Computed values

Compound & Symmetry & System & Method & Remark & Result \\
\hline
ScNi2Si2 & I4/mmm & neutral vacancy on the Sc sublattice (V_{Sc}), Sc-rich limit & DFT (r2SCAN) & - & energy of formation with atoms fixed at their unrelaxed positions 4.33 eV; total magnetic moment change ΔM 0.0 μB \\
Pb6B10O21 & P-1 & O self-interstitial (O_{i}) & hybrid DFT (HSE06) & - & (0/+2) level relative to the valence band maximum 0.37 eV; (0/+2) level's depth below the conduction band minimum 3.98 eV; (-1/0) level relative to the valence band maximum 1.64 eV; (-1/0) level's depth below the conduction band minimum 2.72 eV; (-2/-1) level relative to the valence band maximum 1.76 eV; (-2/-1) level's depth below the conduction band minimum 2.60 eV \\
rutile SnO2 & - & N-Sb pair (N_{O}–Sb_{Sn}) & DFT (r2SCAN) & N_O–Sb_Sn(+6) may not be converged; the host may rearrange around N_O–Sb_Sn(+6); N_O(+5) can rearrange into a lower defect; N_O(+5) may not be converged; the host may rearrange around N_O(+5) & pair binding energy for N_{O} (q = +5) + Sb_{Sn} (q = +1) ⇌ (N_{O}–Sb_{Sn}) (q = +6) (energy cost of separating the pair) -0.69 eV \\
Y4Hf3O12 & P-1 & Cl at the O position (Cl_{O}), 2i site at (0.48, 0.12, 0.41) & hybrid DFT (HSE06) & further charges may be stable & (0/+1) level relative to the valence band maximum 4.94 eV; (0/+1) level's depth below the conduction band minimum 1.17 eV; (-1/0) level relative to the valence band maximum 4.95 eV; (-1/0) level's depth below the conduction band minimum 1.17 eV \\
Ta0.5Nb0.5Ge2 & P6_222 & random-alloy phase & DFT (r2SCAN) & - & mixing energy -0.9 meV per atom; alloy interaction parameter -0.011 eV per shared site; D_calc 9.70 g/cm3; excess volume relative to Vegard's law 0.0 % \\
GaAlO3 & Pna2_1 & Cr at the Ga position (Cr_{Ga}), 4a position with (x, y, z) = (0.18, 0.15, 0) & r2SCAN with HSE06 band edges & - & (-1/0) level relative to the valence band maximum 4.52 eV; (-1/0) level's depth below the conduction band minimum 0.76 eV \\
CaZrV2O8 & I-4m2 & Ho on Ca's site & hybrid DFT (HSE06) & further charges may be stable; 4f levels left out & (0/+1) level relative to the valence band maximum 3.44 eV; (0/+1) level's depth below the conduction band minimum 0.54 eV \\
TiCrC2 & P6_3/mmc & (0001) surface plane, outermost layer C, subsurface Cr & DFT (r2SCAN) & - & work function 6.35 eV \\
LaHPo & P-6m2 & vanadium at the La position, at the defect's most favorable μ limit & r2SCAN with HSE06 band edges & - & formation energy with the Fermi level at midgap 2.88 eV \\
wurtzite GaN & - & Mo at the Ga position (Mo_{Ga}) & DD-RSH-CAM & further charges may be stable & E_ZPL (electron capture, initial charge +2) 2.06 eV; relaxation energy E_rel (electron capture, initial charge +2) 0.66 eV; average phonon energy for electron capture in charge state +2 88 meV; lower limit of the Huang-Rhys parameter for electron capture at q = +2 7.5; classical CC-diagram barrier to nonradiative electron trapping by a defect of charge +2 0.74 eV; PL peak position for radiative electron capture by the +2 charge state 1.40 eV \\
Fe2TiSi & Fm-3m & (1 1 0) surface plane, outermost layer Fe2TiSi, subsurface Fe2TiSi & DFT (r2SCAN) & - & tensile surface stress τ averaged over in-plane directions 3.6 N/m \\
α-Al2O3 & R-3c & Ge-Si pair (Ge_{Al}–Si_{Al}) & DFT (r2SCAN) & - & metastable (+1/+2) level relative to the valence band maximum 4.55 eV; metastable (0/+1) level relative to the valence band maximum 4.08 eV; metastable (-1/0) level relative to the valence band maximum 6.36 eV; metastable (-2/-1) level relative to the valence band maximum 5.42 eV \\